K7GdO5 in P1 / DFT (r2SCAN) (remark: the magnetic order is undecided) / net moment 0.54 μB per atom
K3SbSe4 in R3c, no. 161 / r²SCAN+rVV10 / net moment 0.00 μB per atom